Q: What does r2SCAN+rVV10 give for a surface Ru atom (bonded to 9 Ru, and to Cl of the adsorbate; level with the adsorbate-free surface's top heavy atom; one of 3 alike) beside reacted SiHCl3 (split into Cl2Si (on Ru), H (on Ru) and Cl (on Ru)) on clean (0001) surface of ruthenium (coverage 0.99 per nm²) (remark: other products may be lower)?
A: The shortest Ru–Ru bond length is 2.58 angstrom, the d_max(Ru–Ru) is 2.71 angstrom and the Ru–Cl bond length to the adsorbate is 2.48 angstrom.